Computed values

When HInO$_{2}$(100) surface (Pmn2$_{1}$, No. 31) (thickness t = 6.6 Å) is calculated with GGA-PBEsol, the electron affinity (EA) is 5.0 eV. When α-cristobalite silica(001) surface (P4$_{1}$2$_{1}$2, No. 92) (thickness t = 5.3 Å) is calculated with WC (remark: doubtful: it includes the strain energy of another functional's geometry), the surface energy is 2.0 J/m2. When SiO2 (phase not stated) is measured, the mean surface energy is 0.287 J/m². When a neutral In vacancy in InAlPSb (R3m) (28-atom cell) is calculated with B3LYP (remark: doubtful), the total spin magnetic moment of the cell is 3 μB. We ran r²SCAN on the point defect $\mathrm{Ge_{As}}$ (next to 1 Al and 3 Ga) in Ga$_{2}$AlSbAs$_{2}$ (Cm, No. 8) (25% Ge substitution) and found that its a-axis length is 13.68 Å, its b-axis length is 4.086 Å, its c is 5.907 Å, its average bond length at the dopant site (4 nearest neighbors) is 2.447 Å and its per-atom volume change ΔV/V$_{0}$ is 0.275 %. When the point defect $\mathrm{V_{P}}^{×}$ in Al$_{4}$PAs$_{3}$ (Pmm2, No. 25) (32-atom simulation cell, with respect to the elemental phases) is calculated with DFT-LDA (remark: doubtful: it includes the strain energy of another functional's geometry), the defect formation enthalpy ΔH$_{f}$ is 4.5 eV. When α-arsenic telluride(100) surface (thickness t = 20.9 Å) is calculated with GGA-PBE, the electron affinity (EA) is 4.3 eV. When In substituting for Si (next to 4 Mo, 5 Si and 1 Ta) in TaWMo2Si8 (Pmmm) (12.5% In) is calculated with GGA-PBEsol, the electronic density of states near the Fermi level (within about 0.4 eV) is 0.307 states/eV per atom. We ran PET-MAD-S 1.6 (machine-learned potential) on PdAg$_{2}$(001) surface (Immm, No. 71) (thickness t = 8.6 Å) and found that its surface energy is 1.2 J/m2.